{"compound": "hydroxylated (0001) slab of hexagonal La2O3 (OH coverage: 10.0 nm⁻²)", "system": "C atom (in C4H10AlO; bonded to 3 H and Al) of the adsorbed product of the step O-H* + AlMe2(OiPr) → O-AlMe(OiPr)* + CH4, coverage 0.83 × 10¹⁴ cm⁻²", "method": "r2SCAN ΔSCF on r2SCAN+rVV10 geometries", "remark": "not checked against measurements; one of several forms of this termination; the surface is metastable, as it has a lower form; the product may have lower forms", "initial-state part of the C 1s shift (relative to C bonded to 3 H and Al in gaseous AlMe2(OiPr)) [eV]": -0.93}
{"compound": "distorted cubic TaN(100) without adsorbates", "system": "C atom (bonded to H, 2 C and Hf; one of 5 alike) of intact adsorbed HfCp(NMe2)3, coverage 0.65 × 10¹⁴ cm⁻²", "method": "r2SCAN ΔSCF on r2SCAN+rVV10 geometries", "remark": "not checked against measurements; the thin slab distorts; the surface is metastable, as it has a lower form; the slab is probably too thin, so it may be 0.4 eV off; a bond of the surface opens", "initial-state part of the C 1s shift (relative to C bonded to H, 2 C and Hf in gaseous HfCp(NMe2)3, after adding the adsorbate-free surface's work function) [eV]": 0.28}